* Sr2ZrPt4Sn3 (space group P-4m2): r²SCAN Zr 4d orbital occupancy per atom 3.0, Zr 4d-band center vs. E_F (occupied states) -2.53 eV, Pt 5d orbital occupancy per atom 9.1, Pt 5d-band center vs. E_F (occupied states) -3.56 eV, Sn 5s orbital occupancy per atom 1.5, Sn 5s-band center vs. E_F (occupied states) -7.97 eV
* Cs3Ag2O4 (space group Cmcm): HSE theoretical min. direct gap 2.09 eV
* HgC12N6H8Cl2 (space group P-1): r2SCAN+rVV10 m_h* at 3° from [011] 0.82 m0, m_h* at 5° from [01−1] 5.8 m0
* Au6 Zn1 Zr2 (space group C2/m): r²SCAN K_0 147 GPa
* Mo3 Ti5 (space group Pmm2): r²SCAN K_0 150 GPa
* La4Mn3TiO12 (space group P-1): r2SCAN+U closest Mn–O contact distance 1.91 Å, closest Ti–O contact distance 1.96 Å, closest La–O contact distance 2.40 Å
* Cr1 Ir2 Zn1 (space group P4/mmm): r²SCAN D(E_F) with spin-orbit interaction 0.63 per eV per atom, cohesive energy including spin-orbit coupling 4.68 eV atom⁻¹
* Ba7 Nb3 O15 (space group P1): r²SCAN elastic constant C45 -1.6 GPa, elastic constant C46 1.9 GPa, elastic constant C56 0.1 GPa
* TlPb4Sb3O13 (space group R3m): r²SCAN average Bader charge of Tl 1.70 e, average Bader charge of Pb 1.39 e, average Bader charge of Sb 3.09 e, average Bader charge of O -1.27 e
* LiPbAuS2 (space group P2/c): r²SCAN m_h* at 10° from [10−1] 0.33 m0, m*_h,b 0.76 m0, m_h* at 7° from [101] 0.87 m0
* Fe1 Ga3 Ge2 Y3 (space group P-62m): r²SCAN average Bader charge of Y 1.60 e, average Bader charge of Fe -0.59 e, average Bader charge of Ga -0.35 e, average Bader charge of Ge -1.58 e
* Ca(BC4N4)2·3H2O (space group P-1): r2SCAN+rVV10 EFG V_zz (Ca) 1.56 ×10²¹ V/m², EFG asymmetry parameter η at the Ca site 0.94, magnitude of e²qQ/h at the Ca site 1.54 MHz, position of the highest-frequency peak in the calcium NQR spectrum 0.298 MHz
* dichromium carbide (space group Pbcn): r²SCAN fractional change in magnetic moment per fractional change in volume 2.53, bulk modulus 141 GPa
* Ag1 Cl6 Li1 Rh1 (space group P-31c): r²SCAN EFG V_zz (Li) 0.00 ×10²¹ V/m², EFG V_zz (Ag) -1.12 ×10²¹ V/m², EFG asymmetry parameter η at the Ag site 0.00, EFG V_zz (Rh) -4.34 ×10²¹ V/m², EFG asymmetry parameter η at the Rh site 0.00, EFG V_zz (Cl) 20.2 ×10²¹ V/m²
* F12 Hg4 Rb3 (space group Im-3): r²SCAN imaginary part of the interband dielectric function at 0.5 eV 1.1, imaginary part of the interband dielectric function at 0.75 eV 0.26, imaginary part of the interband dielectric function at 1 eV 0.11, imaginary part of the interband dielectric function at 1.25 eV 0.05, imaginary part of the interband dielectric function at 1.5 eV 0.03, imaginary part of the interband dielectric function at 2 eV 0.04
* Al3 Ga8 (space group C2/m): r²SCAN Ga 4s orbital occupancy per atom 1.2, Ga 4s-band center vs. E_F (occupied states) -5.37 eV, Ga 4p orbital occupancy per atom 1.9, Ga 4p-band center vs. E_F (occupied states) -4.58 eV, Al 3p orbital occupancy per atom 1.8, Al 3p-band center vs. E_F (occupied states) -4.83 eV